DFT results

At the r²SCAN level, an O atom (bonded to 2 In and 2 Zn; 2.92 Å from the defect) at interstitial H (charge +1; as a hydroxyl; nearest metals Zn at 2.3 Å, Zn at 2.4 Å, Zn at 2.8 Å, In at 2.9 Å and Zn at 2.9 Å) in amorphous oxide with a metal composition of In:Ga:Zn = 4:2:3 (remark: such values missed their lab check; a learned potential made the glass; the sign means little, as η is near 1) shows a ¹⁷O quadrupolar coupling constant C_Q of -1.24 MHz and an electric-field-gradient (EFG) asymmetry η of 0.96.

According to LAK on r²SCAN geometries, an O atom (bonded to 2 In and 1 Ga; 3.53 Å from the defect) at an O vacancy holding one H (charge +1; as H on metal; the missing O was bonded to 2 In and 1 Ga; nearest metals Ga at 1.9 Å, In at 2.1 Å, In at 2.7 Å, In at 3.5 Å and In at 3.6 Å) in amorphous InGaZnO4 (remark: such values missed their lab check; a learned potential made the glass) has a ¹⁷O quadrupolar coupling constant C_Q of 4.94 MHz.

At the LAK on r²SCAN geometries level, an O atom (bonded to 2 In and 1 Ga; 3.78 Å from the defect) at interstitial H (charge -1; as H on metal; nearest metals In at 1.8 Å, In at 1.9 Å, Zn at 2.2 Å, Zn at 2.9 Å and Zn at 3.2 Å) in amorphous oxide with a metal composition of In:Ga:Zn = 1:1:2 (remark: such values missed their lab check; a learned potential made the glass; usually not the lowest form at this charge; includes a lasting rearrangement of the glass) shows a ¹⁷O quadrupolar coupling constant C_Q of 3.74 MHz.

According to r²SCAN with semicore states, an O atom (bonded to 4 In at 2.09 to 2.52 Å) in In$_2$O$_3$ (amorphous) (quenched, defect-free, sample ID 1) (remark: such values missed their lab check; a learned potential made the glass) has a ¹⁷O quadrupolar coupling constant C_Q of 2.33 MHz.

At the r²SCAN level, an O atom (bonded to 1 In, 1 Ga and 1 Zn; 3.53 Å from the defect) at interstitial H (charge +1; as a hydroxyl; nearest metals In at 2.5 Å, Zn at 2.5 Å, Zn at 2.5 Å, Ga at 2.7 Å and Ga at 3.0 Å) in amorphous In-Ga-Zn oxide (In:Ga:Zn = 3:1:2) (remark: such values missed their lab check; a learned potential made the glass) shows a ¹⁷O quadrupolar coupling constant C_Q of 4.36 MHz and an electric-field-gradient (EFG) asymmetry η of 0.65.

According to r²SCAN, an O atom (bonded to 2 Ga and 2 Zn; 2.64 Å from the defect) at an O vacancy (charge +2; the missing O was bonded to 1 Ga and 3 Zn; nearest metals Ga at 2.5 Å, Zn at 2.6 Å, Zn at 2.7 Å, Zn at 2.8 Å and Ga at 3.6 Å) in Ga-Zn-O in the amorphous phase (Ga:Zn at. ratio 1:1) (remark: such values missed their lab check; a learned potential made the glass; includes a lasting rearrangement of the glass) has a ¹⁷O quadrupolar coupling constant C_Q of -4.60 MHz and an electric-field-gradient (EFG) asymmetry η of 0.87.

According to HSE06 on r²SCAN geometries, an O atom (bonded to 1 Ga and 3 Zn; 3.67 Å from the defect) at an O vacancy (charge 0; the missing O was bonded to 1 Ga and 3 Zn; nearest metals Zn at 2.1 Å, Zn at 2.1 Å, Zn at 2.5 Å, Ga at 2.6 Å and Ga at 3.1 Å) in amorphous oxide with a metal composition of In:Ga:Zn = 1:3:6 (remark: such values missed their lab check; a learned potential made the glass) has a ¹⁷O quadrupolar coupling constant C_Q of 2.94 MHz.

According to r²SCAN, an O atom (bonded to 1 Ga and 2 Zn; 3.85 Å from the defect) at an O vacancy holding one H (charge -1; as H on metal; the missing O was bonded to 4 Zn; nearest metals Zn at 1.7 Å, Zn at 2.1 Å, Zn at 2.2 Å, Zn at 2.7 Å and Ga at 3.1 Å) in Ga-Zn-O in the amorphous phase (Ga:Zn at. ratio 1:5) (remark: such values missed their lab check; a learned potential made the glass; it may ionize in a larger cell; metals trap two of the electrons, and in HSE06 such forms are almost never as stable as charge +1) has a ¹⁷O quadrupolar coupling constant C_Q of 4.48 MHz and an electric-field-gradient (EFG) asymmetry η of 0.54.

At the LAK on r²SCAN geometries level, an O atom (bonded to 1 Ga and 3 Zn at 1.86 to 2.06 Å) in amorphous oxide with a metal composition of In:Ga:Zn = 1:1:4 (quenched, defect-free, sample ID 4) (remark: such values missed their lab check; a learned potential made the glass) shows a ¹⁷O quadrupolar coupling constant C_Q of -2.34 MHz.

At the LAK on r²SCAN geometries level, an O atom (bonded to 2 Ga and 1 Zn at 1.85 to 1.92 Å) (the 2nd highest in coupling of 3 such) in amorphous oxide with a metal composition of In:Ga:Zn = 1:3:2 (quenched, defect-free, sample ID 7) (remark: such values missed their lab check; a learned potential made the glass) shows a ¹⁷O quadrupolar coupling constant C_Q of 3.95 MHz.

At the LAK on r²SCAN geometries level, an O atom (bonded to 3 Ga at 1.85 to 1.96 Å) (the lower in coupling of 2 such) in Ga$_2$O$_3$ (amorphous) (quenched, defect-free, sample ID 2) (remark: such values missed their lab check; a learned potential made the glass; the sign means little, as η is near 1) shows a ¹⁷O quadrupolar coupling constant C_Q of 3.16 MHz.

At the LAK on r²SCAN geometries level, an O atom (bonded to 3 Ga; 3.86 Å from the defect) at an O vacancy holding one H (charge +1; as H on metal; the missing O was bonded to 3 Ga; nearest metals Ga at 1.8 Å, Ga at 2.2 Å, Ga at 2.3 Å, Ga at 2.8 Å and Ga at 3.4 Å) in In-Ga-O in the amorphous phase (In:Ga at. ratio 1:5) (remark: such values missed their lab check; a learned potential made the glass) shows a ¹⁷O quadrupolar coupling constant C_Q of 3.38 MHz.

According to r²SCAN with semicore states, an O atom (bonded to 1 In and 4 Zn at 1.98 to 2.45 Å) in In-Zn-O in the amorphous phase (In:Zn at. ratio 1:3) (quenched, defect-free, sample ID 2) (remark: such values missed their lab check; a learned potential made the glass) has a ¹⁷O quadrupolar coupling constant C_Q of 3.35 MHz.

At the LAK on r²SCAN geometries level, an O atom (bonded to 1 In and 2 Ga at 1.81 to 2.19 Å) in amorphous In-Ga-Zn oxide (In:Ga:Zn = 1:2:1) (defect-free, quenched sample 3) (remark: such values missed their lab check; a learned potential made the glass) shows a ¹⁷O quadrupolar coupling constant C_Q of 5.17 MHz.

According to LAK on r²SCAN geometries, an O atom (neighbours Ga at 1.85 Å (which has 6 O), Ga at 1.96 Å (5 O), In at 2.01 Å (5 O); 2.88 Å from the defect) at an O vacancy holding one H (charge -1; as H on metal; the missing O was bonded to 1 In and 2 Ga; nearest metals Ga at 1.9 Å, Ga at 2.1 Å, In at 2.2 Å, In at 3.5 Å and Ga at 3.7 Å) in In-Ga-O in the amorphous phase (In:Ga at. ratio 1:1) (remark: such values missed their lab check; a learned potential made the glass; metals trap two of the electrons, and in HSE06 such forms are almost never as stable as charge +1) has a ¹⁷O quadrupolar coupling constant C_Q of 4.88 MHz and an electric-field-gradient (EFG) asymmetry η of 0.24.

According to r²SCAN, an O atom (of a hydroxyl; neighbours In at 2.17 Å (which has 6 O), In at 2.25 Å (6 O), In at 2.29 Å (6 O); H at 0.967 Å; 0.97 Å from the defect) at interstitial H (charge +1; as a hydroxyl; nearest metals In at 2.7 Å, In at 2.7 Å, In at 2.8 Å, In at 3.2 Å and Ga at 3.4 Å) in amorphous In-Ga-Zn oxide (In:Ga:Zn = 2:1:1) (remark: such values missed their lab check; a learned potential made the glass) has a ¹⁷O quadrupolar coupling constant C_Q of -6.71 MHz and an electric-field-gradient (EFG) asymmetry η of 0.47.

According to LAK on r²SCAN geometries, an O atom (bonded to 1 In and 2 Ga at 1.84 to 2.18 Å) (the higher in coupling of 2 such) in amorphous oxide with a metal composition of In:Ga:Zn = 2:3:1 (quenched, defect-free, sample ID 2) (remark: such values missed their lab check; a learned potential made the glass) has a ¹⁷O quadrupolar coupling constant C_Q of 4.88 MHz.

According to LAK on r²SCAN geometries, an O atom (bonded to 3 In and 1 Zn; 2.80 Å from the defect) at an O vacancy holding two H (charge +2; as one H on metal and a hydroxyl; the missing O was bonded to 3 In; nearest metals In at 1.8 Å, In at 2.5 Å, In at 2.7 Å, Zn at 3.3 Å and In at 3.5 Å) in amorphous In-Ga-Zn oxide (In:Ga:Zn = 3:1:1) (remark: such values missed their lab check; a learned potential made the glass) has a ¹⁷O quadrupolar coupling constant C_Q of 2.22 MHz.

At the LAK on r²SCAN geometries level, an O atom (bonded to 1 In and 2 Ga at 1.84 to 2.10 Å) in In-Ga-O in the amorphous phase (In:Ga at. ratio 2:1) (quenched, defect-free, sample ID 1) (remark: such values missed their lab check; a learned potential made the glass) shows a ¹⁷O quadrupolar coupling constant C_Q of 4.01 MHz.

According to LAK on r²SCAN geometries, an O atom (bonded to 2 Ga and 1 Zn at 1.82 to 2.00 Å) in Ga-Zn-O in the amorphous phase (Ga:Zn at. ratio 2:1) (quenched, defect-free, sample ID 2) (remark: such values missed their lab check; a learned potential made the glass) has a ¹⁷O quadrupolar coupling constant C_Q of 5.03 MHz.

At the LAK on r²SCAN geometries level, an O atom (bonded to 3 In and 1 Zn; 3.34 Å from the defect) at an O vacancy (charge 0; the missing O was bonded to 2 In and 1 Zn; nearest metals In at 1.4 Å, In at 2.1 Å, Zn at 2.2 Å, In at 3.2 Å and Zn at 3.3 Å) in amorphous In-Ga-Zn oxide (In:Ga:Zn = 5:1:3) (remark: such values missed their lab check; a learned potential made the glass) shows a ¹⁷O quadrupolar coupling constant C_Q of 3.06 MHz.

According to r²SCAN, an O atom (bonded to 4 In at 2.17 to 2.27 Å) in amorphous oxide with a metal composition of In:Ga:Zn = 10:1:1 (quenched, defect-free, sample ID 4) (remark: such values missed their lab check; a learned potential made the glass) has a ¹⁷O quadrupolar coupling constant C_Q of 2.96 MHz and an electric-field-gradient (EFG) asymmetry η of 0.64.

According to HSE06 on r²SCAN geometries, an O atom (bonded to 3 In at 2.07 to 2.12 Å) in In-Ga-O in the amorphous phase (In:Ga at. ratio 3:1) (quenched, defect-free, sample ID 3) (remark: such values missed their lab check; a learned potential made the glass) has a ¹⁷O quadrupolar coupling constant C_Q of 4.33 MHz.

At the LAK on r²SCAN geometries level, an O atom (bonded to 1 In and 2 Ga at 1.84 to 2.09 Å) in amorphous oxide with a metal composition of In:Ga:Zn = 2:2:1 (quenched, defect-free, sample ID 2) (remark: such values missed their lab check; a learned potential made the glass) shows a ¹⁷O quadrupolar coupling constant C_Q of 5.67 MHz.